Computed values

HfSc<sub>5</sub>C<sub>4</sub> (C2/m) / r2SCAN / C<sub>11</sub> 268 GPa / C<sub>12</sub> 60.5 GPa / C<sub>13</sub> 49.1 GPa / C<sub>22</sub> 279 GPa / C<sub>23</sub> 50.3 GPa / C<sub>33</sub> 217 GPa
Ba<sub>4</sub>HF<sub>24</sub>P<sub>3</sub> (P-1) / r2SCAN / C<sub>24</sub> 0.6 GPa / C<sub>25</sub> 1.2 GPa / C<sub>26</sub> 1.3 GPa / C<sub>34</sub> 1.0 GPa / C<sub>35</sub> -0.7 GPa / C<sub>36</sub> 4.0 GPa
calcium metatantalate (CaTa<sub>2</sub>O<sub>6</sub>) (P-31m) / r2SCAN / C<sub>11</sub> 281 GPa / C<sub>12</sub> 141 GPa / C<sub>13</sub> 59.1 GPa / C<sub>33</sub> 111 GPa / C<sub>44</sub> 44.8 GPa / C<sub>15</sub> 13.0 GPa
Al<sub>8</sub>Ir<sub>2</sub>Si (C2/m) / r2SCAN / C<sub>46</sub> -1.1 GPa
BaMg6Zn2 (P4/mmm) / r2SCAN / C<sub>11</sub> 61.0 GPa / C<sub>12</sub> 20.5 GPa / C<sub>13</sub> 33.3 GPa / C<sub>33</sub> 39.6 GPa / C<sub>44</sub> 37.3 GPa / C<sub>66</sub> 22.4 GPa
bismuth titanate (Bi<sub>4</sub>Ti<sub>3</sub>O<sub>12</sub>) (Aea2) / r2SCAN / C<sub>44</sub> 15.5 GPa / C<sub>55</sub> 66.1 GPa / C<sub>66</sub> 49.9 GPa
Ca5YS6 (C2/m) / r2SCAN / C<sub>46</sub> 13.6 GPa
CuMn<sub>2</sub>Zr<sub>3</sub> (P4/mmm) / r2SCAN / C<sub>11</sub> 145 GPa / C<sub>12</sub> 56.3 GPa / C<sub>13</sub> 79.4 GPa / C<sub>33</sub> 108 GPa / C<sub>44</sub> 59.2 GPa / C<sub>66</sub> 32.0 GPa
AlGa<sub>7</sub>O<sub>12</sub> (P-1) / r2SCAN / C<sub>44</sub> 117 GPa / C<sub>55</sub> 105 GPa / C<sub>66</sub> 72.6 GPa / C<sub>14</sub> -9.6 GPa / C<sub>15</sub> 28.4 GPa / C<sub>16</sub> -25.4 GPa
Y2NiIrGa4 (Amm2) / r2SCAN / C<sub>11</sub> 152 GPa / C<sub>12</sub> 115 GPa / C<sub>13</sub> 52.0 GPa / C<sub>22</sub> 192 GPa / C<sub>23</sub> 82.5 GPa / C<sub>33</sub> 150 GPa
Pd<sub>4</sub>MgSc<sub>3</sub> (I4/mmm) / r2SCAN / C<sub>11</sub> 175 GPa / C<sub>12</sub> 73.7 GPa / C<sub>13</sub> 95.6 GPa / C<sub>33</sub> 154 GPa / C<sub>44</sub> 45.5 GPa / C<sub>66</sub> 31.2 GPa
PdRhCa (Imma) / r2SCAN / C<sub>44</sub> 65.1 GPa / C<sub>55</sub> 67.3 GPa / C<sub>66</sub> 42.2 GPa